Simulation summary

Formula & Space group & Case & Method & Result \\
\hline
TiSiC2 & P3m1 & - & SevenNet-0 (machine-learned potential) & cell volume per atom 11.7 Å3/atom \\
Ga3PAs2 & I-4m2 & constrained to the Al3PAs2 lattice & PBE0 & calculated E_gap 2.08 eV \\
epsilon-TiH2 & I4/mmm & +1.6% biaxial (001) strain at constant perpendicular cell length & DFT (PBEsol) & frequency of the lowest Γ-point optical mode (negative values denote imaginary frequencies) 1090 cm⁻¹ \\
SnGeSeTe & P4mm & - & PET-OMat-S (machine-learned potential) & K0 27 GPa \\
La3Ti2N3O4 & I-4m2 & - & DFT (PBEsol) & hole effective mass mh* harmonically averaged over directions 0.565 m0 \\
Sr5Ni17Ge8 & Amm2 & - & DFT (PBE) & unit-cell parameter a 4.054 Å; lattice parameter b 25.58 Å; cell parameter along the c axis 9.252 Å \\
Ni3Ag3GaBi & Pmm2 & external pressure of 2.5 GPa & DFT (PBEsol) & cell volume per atom 15.6 Å3/atom \\
SnSSe & - & sheet & RPBE & frequency of the lowest Γ-point optical mode (negative values denote imaginary frequencies) 129.8 cm⁻¹ \\